Formula  Space group  Case  Method  Remark  Result
Ti3Ru  Cmcm  (010) surface, 13.3 Å film  HSE06  -  DOS near EF (about ±0.2 eV) 0.586 states/eV per atom
KNbO3  Amm2  Ge substituting for Nb, 1 in 8  MS0  doubtful: it includes the strain energy of another functional's geometry  ΔE_sub 7.08 eV
RhPt4  #166  -  PBEsol+DMFT  -  maximum long-time d-shell magnetic moment in the paramagnetic phase 0.275 μB; maximum equal-time d-shell moment 1.314 μB; quasiparticle mass enhancement 1/Z 1.090
LaRhNiP2  #129  -  PBEsol  -  mean atomic volume 15.6 Å³ per atom
Mg7Au  #225  -  rev-vdW-DF2  doubtful  DOS near EF (about ±0.4 eV) 0.449 states/eV per atom
GdAgSi  P-62m  -  MACE-MPA-0 (machine-learned potential)  -  compression modulus 82 GPa
UPb2TeO8(001) surface  #14  d_slab = 11.9 Å  LDA+U  -  specific surface energy 0.76 J m⁻²
Hf2Zr2S3Se5  #6  Ta incorporated on the Zr sublattice (next to 1 S and 5 Se), 1-in-4 replacement  r²SCAN+D3(BJ)  -  calculated largest energy gap near the Fermi level 0.415 eV; calculated ε(lowest unoccupied) − ε(highest occupied) 0.000 eV